compound & symmetry & case & method & result \\
\hline
As$_{6}$BiK$_{3}$Se$_{12}$ & P-3, trigonal & neutral Se monovacancy (4-fold site), 44-atom host supercell & hybrid DFT (HSE06) & calculated largest gap near E$_{F}$ 1.796 eV; calculated energy gap between occupied and unoccupied states 1.796 eV \\
MoSSe & Pnnm, orthorhombic & 2D sheet, 2-layer stack & rVV10 & cleaving energy 0.48 J/m² \\
C$_{4}$TaWZr$_{2}$ & P2/m, monoclinic & neutral C monovacancy (next to 1 Ta, 2 W and 3 Zr), 32-atom host supercell & DFT (r2SCAN) & electronic DOS in a window of about ±0.4 eV centered on the Fermi energy 0.254 states/eV per atom \\
Ta3Ag2 & - & (110) film, about 7 Å thick & hybrid DFT (HSE06) & electronic DOS in a window of about ±0.2 eV centered on the Fermi energy 0.484 states/eV per atom \\